First-principles data

DFT (r2SCAN) run on Ta6Nb5 in C2/m, (001) surface, 12.4 Å film finished: electron work function = 3.85 eV
r2SCAN+D3(BJ) run on In2Ga4Te3S3, antimony substituting for tellurium (next to 1 Ga and 2 In) in a sheet, 16.7% Sb (remark: doubtful) finished: electron work function = 5.61 eV